| compound | space group | system | method | peak relaxation-time-normalized power factor at room temperature [×10¹⁰ W/(m K² s)] | peak relaxation-time-normalized power factor at 600 K [×10¹⁰ W/(m K² s)] | peak relaxation-time-normalized power factor at 900 K [×10¹⁰ W/(m K² s)] |
|---|---|---|---|---|---|---|
| YAlO<sub>3</sub> (yttrium monoaluminate) | R-3c, no. 167 | valence-band holes | HSE06 with spin–orbit coupling | 19 | 48 | 67 |